A surface Hf atom (bonded to 3 O and 4 F, and to O of the adsorbate; 2.7 Å below the adsorbate-free surface's top heavy atom) beside intact adsorbed N2O on amorphous HfO2 with 6.7 F per nm² (coverage 0.84 per nm²) was studied in HSE06 ΔSCF on r2SCAN+rVV10 geometries (remark: its lab check passed, but had no case like this; one small patch, and a learned potential made the glass; the surface is metastable, as it has a lower form; less sure for a transition metal in a compound), where its core-level Hf 4f7/2 binding-energy shift (relative to the substrate's own line) equals 0.97 eV.